## KLiSe in P4/nmm
HSE results
calculated direct band gap: 3.699 eV

## Sr2Sc2O5 in C2/m, no. 12, pressurized to 5 GPa
mBJ results
calculated direct band gap: 4.951 eV

## Ba2NI in R-3m
HSE results
calculated direct band gap: 1.984 eV
reciprocal of the direction-averaged inverse hole effective mass: 1.602 m_e

## Fr2TlInI6 in Fm-3m, no. 225, fixed Fr2TlInBr6 cell
HLE16 results
calculated direct band gap: 1.609 eV

## Sn6SSeTe4 in P3m1, no. 156
rVV10 results
calculated direct band gap: 0.227 eV

## Cs2LiSb in F-43m, no. 216
evGW0@r²SCAN results
calculated direct band gap: 1.915 eV

## Zn6TiO8 in Fm-3m, no. 225, +0.75% uniaxial strain parallel to [111]
HISS results
calculated direct band gap: 4.316 eV

## Cd2PbS2Te in P3m1
DFT-LDA results
calculated direct band gap: 0.357 eV

## AlBN2 in R3m, no. 160
vdW-DF results
calculated direct band gap: 4.279 eV

## CuAlS2 in P63/mmc, no. 194, +1.2% uniaxial strain parallel to [11-20]
HSE results
calculated direct band gap: 2.737 eV
experiment: unstrained CuAlS2 (chalcopyrite, I-42d): band gap = 3.5 eV (298 K)

## ε-Bi2O3 in Pccn, no. 56, ε_biax = +1.5% in the (100) plane
DD-r²SCANH results
calculated direct band gap: 3.970 eV
experiment: unstrained Bi2O3 (β, tetragonal, P-421c): band gap = 2.58 eV

## In2GaAlP4 in Cm, -3.6% biaxial strain in the (100) plane, other dimensions held
M06 results
calculated direct band gap: 2.559 eV

## BaAg2SiSe4 in I-42m, +1.5% biaxial strain in the (001) plane
SCAN results
calculated direct band gap: 1.434 eV

## Pb2Zn3S3Te2 in R3m, no. 160
HSE results
remark: doubtful
calculated direct band gap: 0.811 eV

## LuTaSe4 in P2/c, no. 13, -3% uniaxial strain parallel to [010]
DD-RSH-CAM results
calculated direct band gap: 1.275 eV

## MgBeGeSiAs4 in I-4, no. 82
PBEsol+SOC results
calculated direct band gap: 1.052 eV